First-principles data

- Bi2SSb2SeTe4 in Cm, -2% uniaxial strain along [001]: r2SCAN+D3(BJ) longest S–neighbour distance in the first coordination sphere 2.822 angstrom, average Poisson strain 0.679 %
- Cd3HgSTe3 in Pm, at 3 GPa: HSE06 longest S–neighbour distance in the first coordination sphere 2.575 angstrom, relative volume change -5.898 %
- H3S2 in P1: HSE06+D3 longest S–neighbour distance in the first coordination sphere 1.351 angstrom
- Zn7S3Te4 in Imm2: HSE06 longest S–neighbour distance in the first coordination sphere 2.461 angstrom
- Hg4Pb2S3Se3 in P1: r2SCAN longest S–neighbour distance in the first coordination sphere 3.042 angstrom
- GaRhS in Pmn21, -2% uniaxial strain along [010]: HSE06 longest S–neighbour distance in the first coordination sphere 2.495 angstrom, average Poisson strain 0.729 %
- NaAgHgGeSSe3 in P1, -2% biaxial strain in the (010) plane: HSE06 longest S–neighbour distance in the first coordination sphere 2.661 angstrom, ε⊥ (normal to the (010) plane) 2.413 %
- Cu2SnS3 (dicopper tin trisulfide) in Imm2, -2% biaxial strain in the (001) plane: r2SCAN longest S–neighbour distance in the first coordination sphere 2.503 angstrom, ε⊥ (normal to the (001) plane) 2.530 %